Simulation summary

| crystal | symmetry | method | result |
|---|---|---|---|
| Ti$_{3}$NbFe$_{8}$ | R3m | r²SCAN | per-atom electron population of the occupied Ti(3d) states 2.9; occupied Ti 3d band centre relative to E$_{F}$ -2.10 eV; per-atom electron population of the occupied Nb(4d) states 4.4; occupied Nb 4d band centre relative to E$_{F}$ -2.66 eV; per-atom electron population of the occupied Fe(3d) states 6.8; occupied Fe 3d band centre relative to E$_{F}$ -2.73 eV |
| ZnRh$_{2}$Te$_{4}$ | Fd$\bar{3}$m | r²SCAN+rVV10 | per-atom electron population of the occupied Te(5p) states 4.3; normalized first moment of the occupied Te 5p projected density of states about the VBM -3.49 eV |
| Co$_{2}$Ni$_{2}$Rh | C2/m | r²SCAN | per-atom electron population of the occupied Co(3d) states 7.7; occupied Co 3d band centre relative to E$_{F}$ -2.97 eV; per-atom electron population of the occupied Ni(3d) states 8.8; occupied Ni 3d band centre relative to E$_{F}$ -2.35 eV; per-atom electron population of the occupied Rh(4d) states 8.4; occupied Rh 4d band centre relative to E$_{F}$ -3.28 eV |
| C$_{5}$H$_{4}$MgN$_{2}$O$_{5}$ | P2$_{1}$ | r²SCAN+rVV10 | per-atom electron population of the occupied H(1s) states 0.5; normalized first moment of the occupied H 1s projected density of states about the VBM -7.24 eV |
| CsBS$_{2}$ | R$\bar{3}$c | r²SCAN+rVV10 | per-atom electron population of the occupied Cs(5p) states 6.0; normalized first moment of the occupied Cs 5p projected density of states about the VBM -7.57 eV; per-atom electron population of the occupied B(2p) states 2.3; per-atom electron population of the occupied S(3p) states 4.6; normalized first moment of the occupied S 3p projected density of states about the VBM -2.20 eV |
| BaMgIn$_{6}$ | P4/mmm | r²SCAN | per-atom electron population of the occupied Ba(5p) states 6.0; occupied Ba 5p band centre relative to E$_{F}$ -14.32 eV; per-atom electron population of the occupied In(5s) states 1.2; occupied In 5s band centre relative to E$_{F}$ -5.69 eV; per-atom electron population of the occupied In(5p) states 2.3; occupied In 5p band centre relative to E$_{F}$ -2.84 eV |
| Ni$_{2}$PdZn$_{8}$ | C2/m | r²SCAN | per-atom electron population of the occupied Ni(3d) states 9.1; occupied Ni 3d band centre relative to E$_{F}$ -1.79 eV; per-atom electron population of the occupied Pd(4d) states 9.6; occupied Pd 4d band centre relative to E$_{F}$ -3.59 eV; per-atom electron population of the occupied Zn(3d) states 10; occupied Zn 3d band centre relative to E$_{F}$ -7.76 eV |
| LaAu$_{8}$Al$_{2}$ | P$\bar{1}$ | r²SCAN | per-atom electron population of the occupied Al(3p) states 2.4; occupied Al 3p band centre relative to E$_{F}$ -4.29 eV |
| C$_{13}$H$_{17}$ClN$_{2}$O | P$\bar{1}$ | r²SCAN+rVV10 | per-atom electron population of the occupied C(2p) states 2.8; normalized first moment of the occupied C 2p projected density of states about the VBM -5.16 eV; per-atom electron population of the occupied H(1s) states 0.7; normalized first moment of the occupied H 1s projected density of states about the VBM -5.79 eV; per-atom electron population of the occupied O(2p) states 4.4; normalized first moment of the occupied O 2p projected density of states about the VBM -4.94 eV |
| LiHoO2 | P21/c | r²SCAN | per-atom electron population of the occupied Ho(5d) states 1.3; normalized first moment of the occupied Ho 5d projected density of states about the VBM -2.05 eV; per-atom electron population of the occupied O(2p) states 5.0; normalized first moment of the occupied O 2p projected density of states about the VBM -1.44 eV |
| Cr(NH$_{3}$)$_{4}$(OH)Cl$_{2}$·2H$_{2}$O | P$\bar{1}$ | r²SCAN+U+rVV10 | per-atom electron population of the occupied O(2p) states 5.0; normalized first moment of the occupied O 2p projected density of states about the VBM -3.74 eV; per-atom electron population of the occupied Cl(3p) states 5.7; normalized first moment of the occupied Cl 3p projected density of states about the VBM -1.16 eV |
| Hf6Zn6N | Fd-3m | r²SCAN | per-atom electron population of the occupied Hf(5d) states 3.3; occupied Hf 5d band centre relative to E$_{F}$ -1.90 eV; per-atom electron population of the occupied Zn(3d) states 9.9; occupied Zn 3d band centre relative to E$_{F}$ -7.40 eV; per-atom electron population of the occupied N(2p) states 4.2; occupied N 2p band centre relative to E$_{F}$ -5.02 eV |
| orthorhombic ErPd2Ge | Pnma | r²SCAN | per-atom electron population of the occupied Er(5d) states 2.0; occupied Er 5d band centre relative to E$_{F}$ -2.91 eV; per-atom electron population of the occupied Pd(4d) states 9.3; occupied Pd 4d band centre relative to E$_{F}$ -3.59 eV; per-atom electron population of the occupied Ge(4s) states 1.3; occupied Ge 4s band centre relative to E$_{F}$ -9.52 eV |
| La$_{3}$Cu$_{2}$Al$_{7}$ | R$\bar{3}$m | r²SCAN | per-atom electron population of the occupied Al(3p) states 2.2; occupied Al 3p band centre relative to E$_{F}$ -2.92 eV |
| KHg$_{2}$GaBr$_{4}$ | Fddd | r²SCAN+rVV10 | per-atom electron population of the occupied K(3p) states 6.0; normalized first moment of the occupied K 3p projected density of states about the VBM -12.97 eV; per-atom electron population of the occupied Hg(5d) states 10; normalized first moment of the occupied Hg 5d projected density of states about the VBM -4.38 eV; per-atom electron population of the occupied Ga(4s) states 0.9; normalized first moment of the occupied Ga 4s projected density of states about the VBM -7.73 eV |
| KGdSiS$_{4}$ | P2$_{1}$ | r²SCAN+rVV10 | per-atom electron population of the occupied S(3p) states 4.7; normalized first moment of the occupied S 3p projected density of states about the VBM -1.82 eV |
| Hf2Pt9Sn | P4/mmm | r²SCAN | per-atom electron population of the occupied Hf(5d) states 2.9; occupied Hf 5d band centre relative to E$_{F}$ -4.12 eV; per-atom electron population of the occupied Pt(5d) states 9.0; occupied Pt 5d band centre relative to E$_{F}$ -3.73 eV; per-atom electron population of the occupied Sn(5s) states 1.4; occupied Sn 5s band centre relative to E$_{F}$ -8.36 eV |
| Y$_{6}$PdAl | I4/mmm | r²SCAN | per-atom electron population of the occupied Y(4d) states 2.0; occupied Y 4d band centre relative to E$_{F}$ -1.24 eV; per-atom electron population of the occupied Pd(4d) states 9.3; occupied Pd 4d band centre relative to E$_{F}$ -3.17 eV; per-atom electron population of the occupied Al(3p) states 2.4; occupied Al 3p band centre relative to E$_{F}$ -1.92 eV |
| BaMg$_{2}$Cu | Cmcm | r²SCAN | per-atom electron population of the occupied Ba(5p) states 6.0; occupied Ba 5p band centre relative to E$_{F}$ -14.03 eV; per-atom electron population of the occupied Cu(3d) states 9.9; occupied Cu 3d band centre relative to E$_{F}$ -2.96 eV |
| La$_{2}$CuFeO$_{6}$ | C2/m | r²SCAN+U | per-atom electron population of the occupied Fe(3d) states 5.6; normalized first moment of the occupied Fe 3d projected density of states about the VBM -5.90 eV; per-atom electron population of the occupied O(2p) states 4.9; normalized first moment of the occupied O 2p projected density of states about the VBM -2.89 eV |
| BaIn$_{2}$F$_{8}$ | C2/m | r²SCAN | per-atom electron population of the occupied Ba(5p) states 5.9; normalized first moment of the occupied Ba 5p projected density of states about the VBM -8.41 eV; per-atom electron population of the occupied In(5s) states 0.4; normalized first moment of the occupied In 5s projected density of states about the VBM -4.44 eV; per-atom electron population of the occupied In(5p) states 0.5; normalized first moment of the occupied In 5p projected density of states about the VBM -2.88 eV |
| C2H5CuO4P | P21/c | r²SCAN+rVV10 | per-atom electron population of the occupied Cu(3d) states 9.2; normalized first moment of the occupied Cu 3d projected density of states about the VBM -1.72 eV; per-atom electron population of the occupied H(1s) states 0.6; normalized first moment of the occupied H 1s projected density of states about the VBM -6.00 eV; per-atom electron population of the occupied C(2p) states 3.2; normalized first moment of the occupied C 2p projected density of states about the VBM -3.88 eV |
| Na$_{4}$Pu$_{3}$SbS$_{8}$ | R$\bar{3}$m | r²SCAN | per-atom electron population of the occupied Pu(6d) states 2.0; per-atom electron population of the occupied Pu(5f) states 5.3; normalized first moment of the occupied Pu 5f projected density of states about the VBM -0.63 eV; per-atom electron population of the occupied Sb(5s) states 1.9; normalized first moment of the occupied Sb 5s projected density of states about the VBM -8.17 eV; per-atom electron population of the occupied Sb(5p) states 2.1 |
| Rb$_{6}$Ge$_{2}$O$_{7}$ | P2$_{1}$/c | r²SCAN | per-atom electron population of the occupied Rb(4p) states 6.0; normalized first moment of the occupied Rb 4p projected density of states about the VBM -9.69 eV; per-atom electron population of the occupied Ge(4s) states 0.5; normalized first moment of the occupied Ge 4s projected density of states about the VBM -6.02 eV; per-atom electron population of the occupied Ge(4p) states 1.0; normalized first moment of the occupied Ge 4p projected density of states about the VBM -2.96 eV |